When cubic Ag<sub>3</sub>S<sub>4</sub>TiTl (space group P-43m, cubic) is calculated with BEEF-vdW, the ΔH<sub>f</sub> is -0.62 eV/atom.
We ran DFT (LDA) on orthorhombic MoNb<sub>2</sub>S<sub>8</sub>W (space group Pmm2, orthorhombic) (remark: doubtful: it includes the strain energy of another functional's geometry) and found that its ΔH<sub>f</sub> is -1.14 eV/atom.